Computed values

1. monoclinic KNbOCl4 (C2): r²SCAN+rVV10 calculated electronic band gap of an unsupported layer 2.83 eV
2. orthorhombic Bi2O3 (Pmc21), spin-paired calculation: r2SCAN density ρ 9.69 g cm⁻³, cohesive energy 3.82 eV/atom; vs experimental value: Bi2O3 (P21/c): cohesive energy 1735.6 kJ/mol (298 K, standard enthalpy of atomisation); Bi2O3 (α (bismite), P21/c): density 9.371 g/cm³ (298 K, X-ray density)